DFT results

compound & system & method & remark & spin-up minus spin-down s-electron count in the atomic PAW sphere [electrons] & n$_p$↑ − n$_p$↓ within the atomic PAW sphere [electrons] & local d spin magnetization in the PAW sphere [electrons] \\
\hline
low-density amorphous InGaZnO$_4$ (5.24 g/cm³) & Ga atom (neighbours O at 1.81, 1.84, 1.85 and 1.88 Å; nearest metal Ga at 3.04 Å; 4.34 Å from the defect) at an O vacancy (charge +1; the missing O was bonded to 2 Ga and 1 Zn; nearest metals Ga at 1.7 Å, Ga at 1.8 Å, Zn at 3.3 Å, Ga at 3.9 Å and In at 3.9 Å) & LAK on r2SCAN geometries & a learned potential made the glass; this form is never the stable one in HSE06 & 0.004 & 0.004 & 0.001 \\